First-principles data

1. gas-phase dissociative ionization e⁻ + RuEt(CO)2 → Ru(CO)2 + C2H5⁺ + 2 e⁻: PBE0-D3(BJ)//ωB97X-D3(BJ) (remark: not checked against measurements) thermodynamic threshold energy at 0 K 10.71 eV
2. amorphous SiO2 with 4.1 OH per nm², surface O atom (bonded to H and Si, and to Al of the adsorbate; donating an H bond to O; 1.5 Å below the adsorbate-free surface's top heavy atom) beside the adsorbed product of the step O-H* + O-AlMe(OiPr)* → (O)2Al(OiPr)* + CH4 (earlier: AlMe2(OiPr) monomer binds at O-H and loses Me as CH4), coverage 0.69 per nm²: PBEsol ΔSCF on r²SCAN+rVV10 geometries (remark: its lab check passed, but had no case like this; one small patch, and a learned potential made the glass; the surface is metastable, as it has a lower form; the product may have lower forms) oxygen 1s ionisation energy referred to the adsorbate-free surface's vacuum level after calibration against a single measured line 539.43 eV, O 1s chemical shift referenced to the substrate's own O 1s line 1.26 eV